First-principles data

Crystal, Symmetry, System, Method, Shortest C-Ir distance [Å]
Ir, #225, "Ti-C pair (Ti on Ir's site and interstitial C), 108-site cell, d_pair = 3.39 Å, 3 host neighbors in common, CN(C–Ir) = 6", r2SCAN meta-GGA, 2.03